Simulation summary

| Formula | Space group | System | Theory | Remark | Result | experiment |
|---|---|---|---|---|---|---|
| NbTa$_2$C$_3$(10$\bar{1}$0) | P$\bar{3}$m1 | t$_{film}$ = 10.9 Å | DFT-r2SCAN | doubtful: it includes the strain energy of another functional's geometry | surface energy σ 3.40 J m⁻² | - |
| Ga$_3$Pd$_2$La | P6/mmm | neutral Ga self-interstitial (Ga$_{i}$), 36-atom simulation cell, with respect to the elemental phases | SevenNet-l3i5 (machine-learned potential) | - | E$_{form}$ 1.18 eV | - |
| Ga3AlP4 | P3m1 | neutral Al-on-Ga antisite (site 3 of 3), 32-atom cell | DFT-PBEsol | - | mean radial displacement of the defect's first coordination shell (positive outward) 0.004 Å; largest atomic shift in the host crystal 0.005 Å | - |
| NbWS4 | Pmma | - | optB88-vdW | - | average volume per atom 19.2 Å^3/atom | - |
| ZrHf$_2$STe$_3$Se$_2$ | Cm | - | PET-OMat-S (machine-learned potential) | doubtful: it includes the strain energy of another functional's geometry | formation energy referenced to the Cm phases of Hf$_2$ZrSSe$_5$ and Hf$_2$ZrSTe$_5$ 2.264 meV/atom | - |
| Ta$_2$O$_5$(0 1 0) | Pmmn | t$_{film}$ = 13.0 Å | HSE06@PBE | - | conduction band minimum below the vacuum level 4.02 eV | Ta2O5 (phase not stated): electron affinity = 3.3 eV |
| CuPt-type Ga$_2$AsSb(11$\bar{2}$0) | - | t$_{film}$ = 6.4 Å | PET-OMAD-S (machine-learned potential) | - | surface energy σ 0.54 J m⁻² | - |
| MgCdZn4S4Se2 | C222 | - | DFT-PBE | - | average volume per atom 22.7 Å^3/atom | - |